Calculated properties

* reaction Ru(CH2CHCHCH2)(PhEt)* + O* → Ru(CH2CHCHCH)(PhEt)* + OH* on Ru(0001) precovered with 5.0 O per nm², 1.59 nm² cell, PhEt: ethylbenzene: harmonic transition-state theory on r2SCAN+rVV10//rev-vdW-DF2 (remark: the same calculation in rev-vdW-DF2 missed its lab check on clean surfaces' barriers; a pose with a barely broken bond is lower; an adsorbed state may be short-lived; may be too fast, as any rise to the separated fragments isn't counted) log10 of the site-normalized forward rate constant in s⁻¹ at unit coverages, 200 °C -3.1, log10 of the site-normalized forward rate constant in s⁻¹ at unit coverages, 300 °C -0.2, log10 of the site-normalized forward rate constant in s⁻¹ at unit coverages, 400 °C 1.8
* reaction Ni(CH3N(CH3)CH2C(CH3)O)(dmap)* → Ni(dmap)* + CH3N(CH3)CH2C(CH3)O* on Ni(111), dmap: 1-dimethylamino-2-propoxide: harmonic transition-state theory on r2SCAN+rVV10//rev-vdW-DF2 (remark: the same calculation in rev-vdW-DF2 missed its lab check on barriers; no saddle was found on the path) log10 of the forward rate constant in s⁻¹ at 200 °C 8.3, log10 of the forward rate constant in s⁻¹ at 300 °C 9.4, log10 of the forward rate constant in s⁻¹ at 400 °C 10.2
* the reaction SiHCl3* → SiCl3* + H* on Si-terminated TaSi2(10-12) precovered with 7.9 Si per nm², 1.53 nm² cell: harmonic transition-state theory on rev-vdW-DF2 (remark: this method missed its lab check on clean surfaces' barriers) log10 of the forward rate constant in s⁻¹ at 200 °C 5.6, log10 of the forward rate constant in s⁻¹ at 300 °C 6.7, log10 of the forward rate constant in s⁻¹ at 400 °C 7.4, log10 of the reverse rate constant in s⁻¹ at 300 °C, per site at unit coverages 5.8, log10 of the reactive sticking coefficient at 300 °C -5.3
* the reaction cyclo[C(CH3)CH2CH2CH2CH2]* → cyclo[C(CH3)CH2CH2CH2CH]* + H* on Hf/N-terminated HfN(100): harmonic transition-state theory on optB88-vdW//rev-vdW-DF2 (remark: the same calculation in rev-vdW-DF2 missed its lab check on barriers) log10 of the forward rate constant in s⁻¹ at 200 °C 2.3, log10 of the forward rate constant in s⁻¹ at 300 °C 4.2, log10 of the forward rate constant in s⁻¹ at 400 °C 5.6, log10 of the reverse rate constant in s⁻¹ at 300 °C, per site at unit coverages 3.6
* breakdown of Ir(CH2CHCH2)(CO) already adsorbed on iridium (100) into Ir(CO)* and CH2CHCH2*: harmonic transition-state theory on optB88-vdW//rev-vdW-DF2 (remark: the same calculation in rev-vdW-DF2 missed its lab check on barriers) log10 of the forward rate constant in s⁻¹ at 200 °C 9.9, log10 of the forward rate constant in s⁻¹ at 300 °C 10.5, log10 of the forward rate constant in s⁻¹ at 400 °C 10.9, log10 of the reverse rate constant in s⁻¹ at 300 °C, per site at unit coverages 9.5
* Mo(NH2)(PF3)2* → Mo(NH2)(PF3)* + PF3* on the Mo/N-terminated β-Mo2N(001) surface: harmonic transition-state theory on optB88-vdW//rev-vdW-DF2 (remark: the same calculation in rev-vdW-DF2 missed its lab check on barriers; an earlier saddle may be higher; only an estimate, as no saddle converged) log10 of the forward rate constant in s⁻¹ at 200 °C 11.5, log10 of the forward rate constant in s⁻¹ at 300 °C 11.9, log10 of the forward rate constant in s⁻¹ at 400 °C 12.2, log10 of the reverse rate constant in s⁻¹ at 300 °C, per site at unit coverages 11.2
* reaction MoCp2Cl2* → Mo(cyclo[CCHCHCHCH])CpCl2* + H* on Mo(110) precovered with 14.3 Al per nm², 1.75 nm² cell: harmonic transition-state theory on RPBE//rev-vdW-DF2 (remark: may be too fast, as any rise to the separated fragments isn't counted) log10 of the forward rate constant in s⁻¹ at 200 °C 3.8, log10 of the forward rate constant in s⁻¹ at 300 °C 5.2, log10 of the forward rate constant in s⁻¹ at 400 °C 6.2, log10 of the reactive sticking coefficient at 300 °C -8.7
* the reaction CH3CCHC* → CH2CCHC* + H* on Rh(100): harmonic transition-state theory on RPBE//rev-vdW-DF2 log10 of the forward rate constant in s⁻¹ at 200 °C 5.9, log10 of the forward rate constant in s⁻¹ at 300 °C 7.1, log10 of the forward rate constant in s⁻¹ at 400 °C 7.9, log10 of the reverse rate constant in s⁻¹ at 300 °C, per site at unit coverages 6.5
* dissociation of adsorbed SiBr2 into adsorbed SiBr and adsorbed Br on the Si-terminated (021) surface of ZrSi2 (c < a < b setting): harmonic transition-state theory on RPBE//rev-vdW-DF2 log10 of the forward rate constant in s⁻¹ at 200 °C 10.2, log10 of the forward rate constant in s⁻¹ at 300 °C 10.6, log10 of the forward rate constant in s⁻¹ at 400 °C 10.8, log10 of the reverse rate constant in s⁻¹ at 300 °C, per site at unit coverages 2.7, log10 of the reactive sticking coefficient at 300 °C 0.0
* SiH2CH3–H bond-breaking step SiH3CH3* → SiH2CH3* + H* on Si-terminated Mo3Si(110) with 3.7 PF3 nm⁻² preadsorbed, 1.35 nm² cell: harmonic transition-state theory on r2SCAN+rVV10//rev-vdW-DF2 (remark: the same calculation in rev-vdW-DF2 missed its lab check on clean surfaces' barriers; the layer rearranges into a higher form than its reference, and a lower one may exist; the saddle has no imaginary mode on a rigid slab) log10 of the forward rate constant in s⁻¹ at 200 °C 12.1, log10 of the forward rate constant in s⁻¹ at 300 °C 12.1, log10 of the forward rate constant in s⁻¹ at 400 °C 12.2, log10 of the reverse rate constant in s⁻¹ at 300 °C, per site at unit coverages 10.3
* the reaction Al(CH3CH(CH2)CH3)2(Cp)* → Al(CH3CH(CH2)CH3)(Cp)* + CH3CH(CH2)CH3* on Al/Cu-terminated η2-CuAl(001) (axes b < c < a): harmonic transition-state theory on optB88-vdW//rev-vdW-DF2 (remark: the same calculation in rev-vdW-DF2 missed its lab check on barriers; an adsorbate's ring lies on the surface, and has nearly left its metal) log10 of the forward rate constant in s⁻¹ at 200 °C 11.0, log10 of the forward rate constant in s⁻¹ at 300 °C 11.5, log10 of the forward rate constant in s⁻¹ at 400 °C 11.9
* reaction Si2H6* + F* → SiH3SiH2* + HF* on Si-terminated PtSi(011) (axes b < a < c) precovered with 5.1 F per nm², 1.58 nm² cell: harmonic transition-state theory on RPBE//rev-vdW-DF2 (remark: it may split as it lands; the surface itself rearranges; only an estimate, as no saddle converged) log10 of the site-normalized forward rate constant in s⁻¹ at unit coverages, 200 °C -10.7, log10 of the site-normalized forward rate constant in s⁻¹ at unit coverages, 300 °C -6.8, log10 of the site-normalized forward rate constant in s⁻¹ at unit coverages, 400 °C -4.1